| Crystal | Case | Theory | Remark | Areal density of contacts from the film's Al to the electrode's Pt [per nm²] | Shortest length of contacts from the film's Al to the electrode's Pt [Å] | Mean length of contacts from the film's Al to the electrode's Pt [Å] |
|---|---|---|---|---|---|---|
| short-circuited TiN(111)/wz-Al₀.₆₇Sc₀.₃₃N(0001)/TiN(111) heterostructure with each electrode terminated by its Ti plane | 8 cation planes thick, ordered alloy with zigzag chains of the rarer cation, rock-salt TiN strained to fit the film, abrupt single-domain model, with Pt in place of the metal of the electrode's first plane at its top interface, polarized away from the top interface, at the interface that the polarization points away from | r2SCAN+rVV10 | not checked against measurements; the electrode is strained by up to 5.6%; an electrode reconstructed | 10.9 | 2.80 | 2.90 |